Simulation summary

1. MoOCl$_4$* dissociation to MoOCl$_3$* + Cl* on Si/Mo(110) with 10.7 Si atoms/nm², 1.12 nm² cell: r2SCAN+rVV10//rev-vdW-DF2 (remark: the same calculation in rev-vdW-DF2 missed its lab check on clean surfaces' barriers) energy of the transition state relative to the gas-phase reactant -3.14 eV
2. HCN* dissociation to CH* + N* on F/Ru(0001) with 7.9 F atoms/nm², 1.02 nm² cell: optB88-vdW//rev-vdW-DF2 (remark: the same calculation in rev-vdW-DF2 missed its lab check on clean surfaces' barriers; the layer rearranges into a higher form than its reference, and a lower one may exist; the barrier may be too low, as DFT didn't follow the whole path; any barrier to entering the layer is left out) energy of the transition state relative to the gas-phase reactant -0.25 eV
3. the reaction CH3CH2OH* → CH3CHOH* + H* on Rh(111) precovered with 9.9 CO per nm², 1.01 nm² cell: optB88-vdW//rev-vdW-DF2 (remark: the same calculation in rev-vdW-DF2 missed its lab check on clean surfaces' barriers; the barrier may be too high, as the path starts above the reactants' lowest state; the barrier may be too low, as DFT didn't follow the whole path; any barrier to entering the layer is left out) energy of the transition state relative to the gas-phase reactant -0.21 eV